We ran r2SCAN + spin-orbit coupling on intermetallic Ni6PtGa [P-6m2, hexagonal] and found that its orbital moments (spins along c, Ga) is -0.003 μB and its orbital moments (spins along a, Ga) is -0.002 μB.
When CrAl2 [Pnma] is calculated with r2SCAN + spin-orbit coupling, the orbital moments (spins along a, Cr) is -0.009 μB and the orbital moments (spins along b, Cr) is -0.010 μB.
We ran r2SCAN + spin-orbit coupling on cobalt nickel arsenide (Co6NiAs4) [P-6m2, hexagonal] and found that its orbital moments (spins along c, Ni) is 0.029 μB.
We ran r2SCAN + spin-orbit coupling on LaMnNiSi2 [I-4m2] and found that its orbital moments (spins along c, La) is -0.004 μB, its orbital moments (spins along c, Mn) is 0.007 μB, its orbital moments (spins along a, La) is 0.000 μB and its orbital moments (spins along a, Mn) is 0.013 μB.
We ran r2SCAN + spin-orbit coupling on yttrium iron phosphide (YFe4P2) [P42/mnm, tetragonal] and found that its orbital moments (spins along c, Y) is -0.016 μB, its orbital moments (spins along c, Fe) is 0.065 μB, its orbital moments (spins along c, P) is 0.002 μB, its orbital moments (spins along a, Y) is -0.015 μB, its orbital moments (spins along a, Fe) is 0.065 μB and its orbital moments (spins along a, P) is 0.002 μB.
We ran r2SCAN + spin-orbit coupling on intermetallic V3WMn2 [P4/mmm, tetragonal] and found that its orbital moments (spins along c, Mn) is 0.014 μB and its orbital moments (spins along a, Mn) is 0.015 μB.
We ran r2SCAN + spin-orbit coupling on intermetallic ZrCoCuIn [F-43m, cubic] and found that its orbital moments (spins along [1 −1 1], Zr) is -0.008 μB.
When aluminum vanadium oxide (AlVO3) [P21/m, monoclinic] is calculated with r2SCAN + spin-orbit coupling, the orbital moments (spins along [1 0 0.01], V) is -0.034 μB and the orbital moments (spins along [−0.20 1 −0.68], V) is -0.024 μB.